Calculated properties

[r²SCAN] Sc6SbAs2Se3 (space group C2/m): average volume per atom = 21.3 Å³/atom
[r²SCAN] Ag₃In(PO₄)₂ (space group C2/m): electron DOS effective mass = 0.44 m_e, effective density of states in the conduction band at 300 K = 7.4e+18 cm⁻³, energy separation to the next conduction band = 2.55 eV, effective mass of a hole (m*_h) = 3.9 m_e, hole density-of-states effective mass = 6.1 m_e, effective DOS N_v (T = 300 K) = 3.8e+20 cm⁻³
[r²SCAN+rVV10] lithium protactinium titanium selenide (LiPaTiSe₄) (space group Imma): average volume per atom = 24.4 Å³/atom
[r²SCAN+U+rVV10] K₂CuBr₂Cl₂ (space group Fmmm): K-site V_zz = 0.39 ×10²¹ V/m², quadrupole asymmetry parameter for potassium = 0.96, absolute value of eQV_zz/h at the potassium nucleus = 0.572 MHz, highest NQR transition frequency for K = 0.327 MHz, Cu-site V_zz = -6.23 ×10²¹ V/m², quadrupole asymmetry parameter for copper = 0.13
[r²SCAN with spin–orbit coupling] YS2 (space group P21/c): valence-band spin splitting = 0.00 meV, VB spin-splitting coefficient α = 0.00 eV Å, spin splitting Δ_CB = 0.00 meV, CB spin-splitting coefficient α = 0.00 eV Å
[r²SCAN] Y-Ga-Al compound YGa₄Al (space group Pmma): number of 4d electrons per yttrium atom in filled states = 2.4, occupied Y 4d band centre relative to E_F = -2.61 eV, number of 4s electrons per gallium atom in filled states = 1.1, occupied Ga 4s band centre relative to E_F = -5.90 eV, number of 4p electrons per gallium atom in filled states = 1.9, occupied Ga 4p band centre relative to E_F = -3.56 eV
[r²SCAN] La-Pt-Ag compound LaPt₂Ag₂ (space group I4/mmm): mean Bader basin volume V_Bader of La = 20.6 Å^3, mean Bader basin volume V_Bader of Pt = 23.3 Å^3, mean Bader basin volume V_Bader of Ag = 18.5 Å^3
[r²SCAN] BaYPt10 (space group Pmmm): real relative permittivity (n² − k²) at 633 nm = -9.2, Im(ε) at 633 nm = 24
[r²SCAN] Ba2SrB18 (space group P4/mmm): shortest B–B distance = 1.70 Å, nearest-neighbour bond length d(Sr–B) = 3.10 Å, nearest-neighbour bond length d(Ba–B) = 3.13 Å
[r²SCAN] Sr3LaMg8 (space group R3m): formation energy per atom = -0.11 eV/atom
[r²SCAN] Li3RhO4 (space group C2/m): nearest-neighbour bond length d(Rh–O) = 1.88 Å, nearest-neighbour bond length d(Li–O) = 2.00 Å
[r²SCAN+rVV10] Cs₂AuHCl₆ (space group I4/mmm): average volume per atom = 27.5 Å³/atom